Computed values

C [No. 227], substitutional Fe impurity, charge -1, spin 1/2, about C3v symmetry, nucleus: C with 4 C at 1.52 to 1.55 Å, 3.97 Å from the atom with the most spin, mean of 3 alike
functional: PBEsol on HSE06 geometries
isotropic ¹³C hyperfine coupling constant: 15.2 MHz
¹³C anisotropic hyperfine parameter b (A∥ = a + 2b): 1.10 MHz
atomic spin population (Voronoi partitioning): 0.009 electrons

4H-SiC, C-site S adjacent to Si-site B, 4H polytype, charge 0, spin 1/2, on the hexagonal site of C and the hexagonal site of Si, about Cs symmetry, nucleus: C with 4 Si at 1.89 Å, 3.57 Å from the atom with the most spin, mean of 2 alike
functional: r²SCAN on HSE06 geometries
remark: the cell is far too small for this state; sensitive to the k-mesh; in a test radical the isotropic part was over 25% off the all-electron value
isotropic ¹³C hyperfine coupling constant: 31.4 MHz
¹³C anisotropic hyperfine parameter b (A∥ = a + 2b): -0.17 MHz